{"formula": "As2GeTe4", "sg": "R-3m", "case": "B-for-Ge substitution (B_Ge), 1 of 4 replaced", "xc": "HSE06 hybrid DFT", "remark": "doubtful: it includes the strain energy of another functional's geometry", "substitutional energy [eV]": 2.07}
{"formula": "Si4TaW", "sg": "C2/m", "case": "neutral Ta monovacancy (V_Ta), 36-atom simulation cell, with respect to the elemental phases", "xc": "r2SCAN meta-GGA", "ΔEf [eV]": 4.50}
{"formula": "Ag3O2", "sg": "R-3m", "xc": "r2SCAN meta-GGA", "average DOS within approximately ±0.4 eV of the Fermi level [states/eV per atom]": 0.541}
{"formula": "reidite (O4SiZr)", "sg": "I4_1/a", "case": "Cr-for-Zr substitution (Cr_Zr), 1 of 8 replaced", "xc": "mTASK", "total spin moment per cell [Bohr magnetons]": 2.009, "maximum local spin moment [Bohr magnetons]": 2.759}
{"formula": "Al2Cr", "sg": "I4_1/amd", "xc": "MACE-MPA-0 (machine-learned potential)", "mean atomic volume [Å³ per atom]": 14.5}
{"formula": "Br6Mg2V", "sg": "C2/m", "case": "nanosheet, 2-layer slab", "xc": "rev-vdW-DF2", "maximum local spin moment [Bohr magnetons]": 2.617}
{"formula": "CoF6Li2Mg", "sg": "R3", "case": "Na-for-Li substitution (Na_Li) (6-fold site), 1 of 8 replaced", "xc": "HSE06 hybrid DFT", "remark": "doubtful: it includes the strain energy of another functional's geometry", "substitutional energy [eV]": 0.61}
{"formula": "TaMoRuCo4Rh", "sg": "Amm2", "xc": "SOGGA", "mean atomic volume [Å³ per atom]": 12.1}
{"formula": "Ta8PdPt", "sg": "P-1", "xc": "GGA-PBEsol", "vL (polycrystal) [km/s]": 4.346, "transverse wave speed cT in a polycrystalline solid [km/s]": 2.099, "elastic Debye temperature θD [K]": 272.8}
{"formula": "Hf2MoN3", "sg": "P-6m2", "case": "neutral N monovacancy (V_N) (site 2 of 3), calculated in a cell of 48 atoms", "xc": "GGA-PBEsol", "average DOS within approximately ±0.4 eV of the Fermi level [states/eV per atom]": 0.499}
{"formula": "Al6Co2Cu3Ni", "sg": "Cm", "xc": "r2SCAN meta-GGA", "remark": "doubtful", "maximum local spin moment [Bohr magnetons]": 0.773}
{"formula": "SC16 AsGa", "sg": "Pa-3", "case": "Fe-for-Ga substitution (Fe_Ga), 1 of 16 replaced", "xc": "r2SCAN meta-GGA", "substitutional energy [eV]": 1.34}
{"formula": "Al3CuY3", "sg": "P-1", "case": "neutral Cu monovacancy (V_Cu), calculated in a cell of 28 atoms", "xc": "DFT-LDA", "average DOS within approximately ±0.4 eV of the Fermi level [states/eV per atom]": 0.928}
{"formula": "Hf2N3Sc", "sg": "P-3m1", "case": "(11-20) face, 9.5 Å slab", "xc": "r2SCAN meta-GGA", "work function [eV]": 3.15}
{"formula": "Ba2CaO6Ru", "sg": "Fm-3m", "xc": "HSEsol", "remark": "not the ground state", "mean atomic volume [Å³ per atom]": 14.0}
{"formula": "AgAu7In2Sn2", "sg": "C2/m", "case": "Ge-for-Sn substitution (Ge_Sn), 1 of 4 replaced", "xc": "GGA-PBEsol", "unit-cell parameter a [Å]": 5.528, "lattice parameter b [Å]": 5.527, "lattice constant c [Å]": 17.21, "⟨dNN⟩ (dopant site, 5-fold coordination) [Å]": 2.777, "ΔV_atom/V_atom [%]": -1.070}
{"formula": "Hf3N2O3", "sg": "Cmc2_1", "case": "neutral N monovacancy (V_N) (3-fold site), calculated in a cell of 32 atoms", "xc": "HSE06 hybrid DFT", "average outward displacement of the defect's nearest neighbors [Å]": -0.011, "displacement d_max of the most displaced host atom [Å]": 0.103}
{"formula": "ordered BeZnS1.6Te0.4", "sg": "Cm", "case": "Au-for-Zn substitution (Au_Zn) (site 3 of 5), 1 of 10 replaced", "xc": "r2SCAN meta-GGA", "substitutional energy [eV]": 2.28}
{"formula": "NbSe4W", "sg": "Pmma", "xc": "optB88-vdW", "average DOS within approximately ±0.4 eV of the Fermi level [states/eV per atom]": 0.539}
{"formula": "Sb2SSeTe", "sg": "C2/m", "xc": "r2SCAN+D3(BJ)", "unit-cell parameter a [Å]": 19.78, "lattice parameter b [Å]": 4.066, "lattice constant c [Å]": 7.036, "calculated density [g/cm^3]": 5.686, "mean nearest-neighbour distance [Å]": 2.828, "interaxial angle β in the conventional cell [degrees]": 95.68}
{"formula": "AgCN4H4", "sg": "P-1", "case": "Cd substituting for Ag, 1 in 4", "xc": "SevenNet-0+D3(BJ) (machine-learned potential)", "substitutional energy [eV]": -0.94}
{"formula": "ZrNi4Cu", "sg": "F-43m", "case": "neutral Cu vacancy, 24-atom cell", "xc": "r2SCAN+SOC", "average DOS within approximately ±0.4 eV of the Fermi level [states/eV per atom]": 0.716}
{"formula": "ordered GaP0.625Sb0.375", "sg": "Pm", "case": "neutral P antisite on the Ga site (P_Ga) (site 7 of 8), 32-atom simulation cell, with respect to the elemental phases", "xc": "HSE06 hybrid DFT", "remark": "doubtful: it includes the strain energy of another functional's geometry", "ΔEf [eV]": 1.99}
{"formula": "GeNiO3", "sg": "R-3", "case": "(0001) face, 9.1 Å slab", "xc": "HSE06 hybrid DFT", "conduction band minimum below the vacuum level [eV]": 2.17}